DFT results

With HSE06 at r2SCAN's lattice, we obtain for the complex formed by a substitutional silicon impurity at the gallium site and the nitrogen self-interstitial (Si$_{Ga}$–N$_{i}$) in wurtzite GaN (charge +1, Cs symmetry, local vibrational mode: the highest of 11, mainly a stretch of N-N) a mode frequency (harmonic) of 1338 cm-1. Calculations on the band of the Si-O stretch of OH bonded to Hf and Si (one mode per cell) at the reacting site after the step O-HfBr3* + H2S → O-HfBr2(SH)* + HBr (earlier: HfBr4 binds at O-H and loses Br as HBr) on α-cristobalite SiO2(101) with 4.9 single silanols per nm² (1.6 nm² cell) with rev-vdW-DF2 (remark: such values missed their lab check in r2SCAN+rVV10; the product may have lower forms) yield a harmonic normal-mode frequency of 790 cm-1. Calculations on the complex formed by a substitutional selenium impurity at the arsenic site and a hydrogen interstitial defect (Se$_{As}$–H$_{i}$) in zinc-blende GaAs [F$\bar{4}$3m] (charge 0, C3v symmetry, local vibrational mode: the 2nd highest of 2, a bend or wag of H across its bond to Ga, 2-fold degenerate) with PBEsol at r2SCAN's lattice yield a harmonic frequency calculated in the 64-atom host supercell with one k-point of 670 cm-1. Calculations on the band of the rock of NH2 bonded to Hf and Si (mixed with the twist of NH2 bonded to Hf and Si; one mode per cell) at the reacting site after the step N-H* + HfCl4 → N-HfCl3* + HCl on β-Si$_3$N$_4$(0001) with surface densities of 6.0 nm⁻² for NH$_2$ and 6.0 nm⁻² for NH (1.5 nm² cell) with DFT-PBEsol (remark: such values missed their lab check in r2SCAN+rVV10; the product may have lower forms) yield a harmonic normal-mode frequency of 824 cm-1. With DFT-PBEsol, we obtain for the band of the Si-H stretch of SiH bonded to Ge and two Si (one mode per cell) at the reacting site after the step SiHCl3(g) → SiCl3* + H* (at the two atoms of one dimer (bare Si and bare Ge)) on clean Si(001)-(2×1) surface (2.4 nm² cell) (remark: the product may have lower forms) a harmonic normal-mode frequency of 2098 cm-1. Calculations on the complex formed by a substitutional nitrogen impurity at the oxygen site and a substitutional zirconium impurity at the scandium site (NO–ZrSc) in bixbyite Sc$_2$O$_3$ (charge -2, C1 symmetry, local vibrational mode: the only one) with DFT-r2SCAN (remark: its lab check passed, but had no case like this; may lie within the host's longitudinal optical band) yield a mode frequency (harmonic) of 723 cm-1, a harmonic vibrational frequency with the defect's ¹⁴N replaced by ¹⁵N of 718 cm-1 and a harmonic LVM frequency (one oxygen close to the defect as ¹⁸O instead of ¹⁶O) of 720 cm-1. With HSE06 at r2SCAN's lattice, we obtain for the complex formed by a substitutional sulfur impurity at the oxygen site and a substitutional titanium impurity at the hafnium site (SO–TiHf) in monoclinic HfO$_2$ [P2$_1$/c] (charge +4, at a 3-fold site of O, C1 symmetry, local vibrational mode: the 2nd highest of 2, mainly a stretch of O-S) (remark: its lab check passed, but had no case like this; may lie within the host's longitudinal optical band) a mode frequency (harmonic) of 899 cm-1. Calculations on interstitial F next to interstitial O in diamond-cubic Ge [Fd-3m] (at the measured lattice, charge -1, Cs symmetry, local vibrational mode: the 2nd highest of 2) with DFT-PBEsol (remark: the cell may be too small) yield a harmonic frequency calculated in the 64-atom host supercell with one k-point of 453 cm-1. With PBEsol at r2SCAN's lattice, we obtain for Ca on Al's site next to Si on Al's site in wurtzite AlN [P63mc] (charge 0, C1 symmetry, local vibrational mode: the only one, mainly a stretch of N-Si) (remark: may lie within the host's longitudinal optical band) a mode frequency (harmonic) of 909 cm-1. With PBEsol at r2SCAN's lattice, we obtain for a substitutional sulfur impurity at the oxygen site (SO) in wurtzite ZnO [P6$_3$mc] (charge 0, C3v symmetry, local vibrational mode: the 2nd highest of 2, mainly a stretch of Zn-S, in a phonon gap) (remark: its lab check passed, but had no case like this) a mode frequency (harmonic) of 346 cm-1. With RPBE at r2SCAN's lattice, we obtain for Mg on C's site next to interstitial C in C [Fd-3m] (charge -1, C1 but nearly Cs symmetry, local vibrational mode: the highest of 2 found about its light atoms, mostly of atoms other than the defect's C) a mode frequency (harmonic) of 1860 cm-1. Calculations on the band of the rock of CH3 bonded to C (mixed with the twist of CH2 bonded to C and Ir; the higher in wavenumber of 2 such; one mode per cell) at the reacting site before the step Et* + H* → C2H6 (earlier: C2H6 dissociates at a bond to H) on pristine Ir(111) (1.0 nm² cell) with r2SCAN+rVV10 (remark: such values missed their lab check in r2SCAN+rVV10) yield a harmonic normal-mode frequency of 1228 cm-1 and a harmonic freq. (deuterated, H → D) of 965 cm-1. With r2SCAN+rVV10, we obtain for the band of the bend of OH bonded to three La (mixed with the bend of OH bonded to two La; the 2nd highest in wavenumber of 3 such; 2 modes per cell) at the reacting site before the step O-H* + MoO2Cl2 → O-MoO2Cl* + HCl on hydroxyl-terminated hexagonal La$_2$O$_3$(0001) with a surface OH density of 10.0 nm⁻² (1.2 nm² cell) (remark: such values missed their lab check in r2SCAN+rVV10; one of several forms of this termination) a mean harmonic wavenumber weighted by IR intensity of 646 cm-1 and a harmonic freq. (deuterated, H → D) of 481 cm-1. With r2SCAN+rVV10, we obtain for a gain peak (mostly the Si-H stretch of SiH2 bonded to two O; the lower in wavenumber of 2 such) in the infrared difference spectrum (after less before, reacting groups only, field normal to the surface, 20 cm-1 line width) of the step O-H* + O-SiH2(NHtBu)* → (O)2SiH2* + tBuNH2 (earlier: SiH2(NHtBu)2 binds at O-H and loses NHtBu as tBuNH2) on amorphous InGaZnO4 with 6.9 OH per nm² (1.2 nm² cell) (remark: such values missed their lab check in r2SCAN+rVV10; one small patch, and a learned potential made the glass; the product may have lower forms) a harmonic normal-mode frequency of 2112 cm-1. Calculations on the band of the antisymmetric C-H stretch of CH3 bonded to C (4 modes per cell) at the reacting site after the step AlMe2(OiPr) → AlMe(OiPr)* + Me* on pristine Mo(110) (1.1 nm² cell) with rev-vdW-DF2 (remark: such values missed their lab check in r2SCAN+rVV10; the product may have lower forms) yield a mean harmonic wavenumber weighted by IR intensity of 2995 cm-1. With DFT-PBEsol, we obtain for the band of the Mo-O stretch of O bonded to two Al and Mo (mixed with the Al-O stretch of O bonded to two Al and Mo; one mode per cell) at the reacting site after the step MoCl5 → MoCl4* + Cl* on pristine (0001) facet of alpha-Al$_2$O$_3$ (1.4 nm² cell) (remark: such values missed their lab check in r2SCAN+rVV10; the product may have lower forms) a harmonic normal-mode frequency of 752 cm-1.